{"compound": "Si2Zr", "space_group": "Cmcm", "system": "Au impurity, rich limits from the elemental reference phases or the onset of spontaneous vacancy formation, neglecting secondary compound phases", "method": "DFT-r2SCAN", "remark": "this method missed its lab check", "activation energy for Zr-vacancy-mediated diffusion at equilibrium under Zr-rich conditions, referenced to the most stable site [eV]": 11.26, "activation energy for Si-vacancy-mediated diffusion at equilibrium under Zr-rich conditions, referenced to the most stable site [eV]": 1.64, "activation energy for Zr-vacancy-mediated diffusion at equilibrium under Si-rich conditions, referenced to the most stable site [eV]": 7.30, "activation energy for Si-vacancy-mediated diffusion at equilibrium under Si-rich conditions, referenced to the most stable site [eV]": 2.43}
{"compound": "CZr", "space_group": "Fm-3m", "system": "Os impurity, rich limits from the elemental reference phases or the onset of spontaneous vacancy formation, neglecting secondary compound phases", "method": "DFT-r2SCAN", "remark": "this method missed its lab check; this route is in doubt", "activation energy for Zr-vacancy-mediated diffusion at equilibrium under Zr-rich conditions, referenced to the most stable site [eV]": 10.57, "activation energy for Zr-vacancy-mediated diffusion at equilibrium under C-rich conditions, referenced to the most stable site [eV]": 9.42}